Calculated properties

titanium carbide (TiC) [#225], Cu diffusion via vacancies, occupying the C lattice site, associated with a missing C atom | r2SCAN | QB(Cu, TS) from Bader charge analysis -0.58 e | μ(Cu) at the transition state 0.0 Bohr magnetons | relaxation volume at the saddle point 15.0 Å³ | nearest copper-carbon distance at the transition state 2.04 angstrom | nearest copper-titanium distance at the transition state 2.30 angstrom
adsorbate-free Cu (111) facet, surface Cu atom (bonded to 9 Cu, and to Fe of the adsorbate; 0.1 Å above the adsorbate-free surface's top heavy atom) beside reacted Fe(CO)5 (split into C4FeO4 (on Cu) and CO (on Cu)), surface coverage 1.14 nm⁻² | r2SCAN on r2SCAN+rVV10 geometries (remark: other products may be lower) | Cu Bader charge (ground state) 0.03 e | Bader charge on core-ionised Cu, counting the hole's positive charge 0.53 e
Cu adatom on free-standing graphene with a H-passivated six-atom pore (one ring missing), one H on each of the 6 rim atoms, where the adatom comes to rest | r2SCAN+rVV10 | QB(Cu) 0.17 e | μ_Cu (Hirshfeld) 0.57 Bohr magnetons | net magnetic moment (spin) 1 Bohr magnetons | distance of closest approach between Cu and C atoms 1.98 angstrom
additional copper atom in the amorphous AlN matrix, q = -1, average of the lowest-energy sites of the cells | r2SCAN (remark: a learned potential made the glass) | QB(Cu) -0.78 e | net magnetic moment (spin) 0 Bohr magnetons
Cu interstitial in hydrogenated amorphous silicon carbonitride (a-SiCN:H, 21 at.% H), defect charge 0, ensemble average over cells | r2SCAN (remark: the glass is a bond-switching model; charge or spin leaves the guest in some cells; the guest binds to a flaw of the glass in some cells) | Cu Bader charge, initial configuration of migration 0.24 e | total magnetic moment in the initial state of migration 1 Bohr magnetons | minimum Cu–neighbour separation at the beginning of the migration path 1.60 angstrom | elastic strain energy of the glass network at the start of migration 0.32 eV
additional copper atom in the amorphous La2Si2O7 matrix, defect charge +1, ensemble average over cells | r2SCAN (remark: a learned potential made the glass) | Bader atomic charge of Cu at the TS of the hop 0.69 e | total spin magnetic moment at the top of the migration barrier 0 Bohr magnetons | distance between Cu and the closest neighboring atom in the activated state of migration 1.90 angstrom | E_strain(TS) of the amorphous host, migration 1.19 eV
single Cu atom on freestanding 1H-phase WS2 monolayer with both S atoms removed from each of two neighbouring columns, where the adatom comes to rest | r2SCAN+rVV10 | QB(Cu) 0.10 e | μ_Cu (Hirshfeld) 0.06 Bohr magnetons | net magnetic moment (spin) 1 Bohr magnetons | distance of closest approach between Cu and W atoms 2.56 angstrom
ZrN [Fm-3m], Cu on Zr's site | r2SCAN | net Bader charge of copper 0.61 e | magnetic moment on the Cu atom 0.0 Bohr magnetons | relaxation volume ΔV_rel -1.4 Å³ | shortest copper-nitrogen distance 2.10 angstrom
additional copper atom in the amorphous CaMgSi2O6 matrix, defect charge +1, ensemble average over cells | r2SCAN (remark: a learned potential made the glass) | Bader atomic charge of Cu at the TS of the hop 0.66 e | total spin magnetic moment at the top of the migration barrier 0 Bohr magnetons | distance between Cu and the closest neighboring atom in the activated state of migration 1.90 angstrom | E_strain(TS) of the amorphous host, migration 1.29 eV
Ru [P63/mmc], Cu migration by the vacancy mechanism, on Ru's site, paired with a vacancy of Ru | r2SCAN | Q_Bader(Cu), lowest-energy state 0.06 e | Cu magnetic moment in the lowest-energy configuration 0.0 Bohr magnetons | ground-state relaxation volume -5.3 Å³ | shortest Cu-Ru distance in the lowest-energy state 2.62 angstrom
one Cu atom on free-standing monolayer 1H-MoTe2 with O in place of one Te of the upper face, where it lands from below | r2SCAN+rVV10 | QB(Cu) 0.20 e | μ_Cu (Hirshfeld) 0.04 Bohr magnetons | net magnetic moment (spin) 1 Bohr magnetons | distance of closest approach between Cu and Te atoms 2.44 angstrom | distance of closest approach between Cu and Mo atoms 2.80 angstrom
an extra Cu atom in amorphous Na2Si2O5, charge +2, mean over cells' lowest sites | r2SCAN (remark: a learned potential made the glass) | QB(Cu) 1.19 e | net magnetic moment (spin) 1 Bohr magnetons
Cu on Ta's site in amorphous Ta75Si25, mean over sites | r2SCAN (remark: a learned potential made the glass) | QB(Cu) -0.60 e | atomic volume of Cu from Bader analysis 13.9 Å³ | local magnetic moment of Cu 0.0 Bohr magnetons | shortest Cu–X distance (X = any atom) 2.36 angstrom
Re [P63/mmc], Cu migration by the vacancy mechanism, on Re's site, paired with a vacancy of Re | r2SCAN | Q_Bader(Cu), lowest-energy state -0.13 e | Cu magnetic moment in the lowest-energy configuration 0.0 Bohr magnetons | ground-state relaxation volume -7.6 Å³ | shortest Cu-Re distance in the lowest-energy state 2.70 angstrom
additional copper atom in the amorphous LaAlO3 matrix, defect charge 0, ensemble average over cells | r2SCAN (remark: a learned potential made the glass; charge or spin leaves the guest in some cells) | Cu Bader charge, initial configuration of migration 0.24 e | total magnetic moment in the initial state of migration 1 Bohr magnetons | minimum Cu–neighbour separation at the beginning of the migration path 1.85 angstrom | elastic strain energy of the glass network at the start of migration 0.84 eV